Se2S (P21) was studied in HSE06+D3 (remark: doubtful: two programs disagree under rev-vdW-DF2), where its d_max from Se to its first coordination shell equals 2.346 angstrom. Cd2Zn4S2TeSe3 (Cm) (-2% uniaxial strain along [001]) was studied in HSE06, where its d_max from Se to its first coordination shell equals 2.682 angstrom and its average transverse strain equals 0.630 %. AuAsSe (P21/m) was studied in r2SCAN (remark: doubtful), where its d_max from Se to its first coordination shell equals 3.232 angstrom. Within r²SCAN+D3(BJ), LuSe5 (Cmcm) (at 4.5 GPa) is found to have a d_max from Se to its first coordination shell of 2.966 angstrom and a relative volume change of -11.47 %. Cd2 K2 S1 Se1 Te1 (No. 8) (-0.75% biaxial strain in the (001) plane) was studied in HSE06, where its d_max from Se to its first coordination shell equals 2.754 angstrom and its relative change in the (001) interplanar spacing equals 0.663 %. Within r2SCAN, Nb2 Se3 (No. 11) (+2.4% biaxial strain in the (100) plane) is found to have a d_max from Se to its first coordination shell of 3.103 angstrom and a relative change in the (100) interplanar spacing of -1.396 %. Cu2 Mn1 S3 Se1 Si1 (No. 8) (at 7.5 GPa) was studied in HSE06, where its d_max from Se to its first coordination shell equals 2.495 angstrom and its relative volume change equals -8.138 %. Se3 Te2 (No. 9) (+2.4% biaxial strain in the (001) plane) was studied in rev-vdW-DF2, where its d_max from Se to its first coordination shell equals 2.640 angstrom and its relative change in the (001) interplanar spacing equals -0.887 %. Nb1 Pt2 Se4 Te2 (No. 8) (+1% uniaxial strain along [010]) was studied in r²SCAN+rVV10, where its d_max from Se to its first coordination shell equals 2.673 angstrom and its average transverse strain equals -0.428 %. BaCa4Te3Se2 (Cm) (-1.2% biaxial strain in the (010) plane) was studied in HSE06, where its d_max from Se to its first coordination shell equals 3.209 angstrom and its relative change in the (010) interplanar spacing equals 0.827 %. La8 O1 Pd2 S3 Se2 (No. 12) (at 3 GPa) was studied in r2SCAN, where its d_max from Se to its first coordination shell equals 3.136 angstrom and its relative volume change equals -3.663 %. Within r2SCAN, TiSe (Pnma) is found to have a d_max from Se to its first coordination shell of 2.789 angstrom. Ga1 Se2 Y3 (No. 71) (at 3 GPa) was studied in r2SCAN, where its d_max from Se to its first coordination shell equals 2.895 angstrom and its relative volume change equals -3.758 %. As1 Ge1 Se1 (No. 52) was studied in r²SCAN+D3(BJ), where its d_max from Se to its first coordination shell equals 2.379 angstrom. Within r²SCAN+D3(BJ), SbSeI (Pnma) (+0.75% biaxial strain in the (001) plane) is found to have a d_max from Se to its first coordination shell of 2.812 angstrom and a relative change in the (001) interplanar spacing of -0.660 %. HfSnS3Se (Cm) (-1.6% uniaxial strain along [010]) was studied in r²SCAN+D3(BJ), where its d_max from Se to its first coordination shell equals 2.678 angstrom and its average transverse strain equals 0.365 %. Within HSE06, Tl2Cu2ZrSe4 (C2/m) (-0.5% biaxial strain in the (001) plane) is found to have a d_max from Se to its first coordination shell of 2.715 angstrom. Within PBEsol, Cu2GeSe3 (copper germanium selenide) (No. 43) (at 4 GPa) is found to have a d_max from Se to its first coordination shell of 2.466 angstrom and a relative volume change of -4.909 %. Within HSE06+D3, Bi3 Sb1 Se2 Te4 (No. 6) (-1% biaxial strain in the (010) plane) is found to have a d_max from Se to its first coordination shell of 3.088 angstrom. Within HSE06, Pb6 S5 Se1 (No. 12) (-0.8% uniaxial strain along [100]) is found to have a d_max from Se to its first coordination shell of 3.051 angstrom and an average transverse strain of 0.249 %. Within rev-vdW-DF2, Se (selenium) (No. 20) (-1% uniaxial strain along [010]) is found to have a d_max from Se to its first coordination shell of 2.517 angstrom and an average transverse strain of 0.531 %. La4 O4 S3 Se1 (No. 8) (at 6 GPa) was studied in r2SCAN, where its d_max from Se to its first coordination shell equals 2.210 angstrom and its relative volume change equals -5.615 %. Within HSE06, Pb2MgSe3 (Immm) (+1% biaxial strain in the (001) plane) is found to have a d_max from Se to its first coordination shell of 3.163 angstrom and a relative change in the (001) interplanar spacing of -0.669 %. Ag2ZnSiSSe3 (Cm) (+2.4% biaxial strain in the (001) plane) was studied in r2SCAN, where its d_max from Se to its first coordination shell equals 2.714 angstrom and its relative change in the (001) interplanar spacing equals -2.326 %.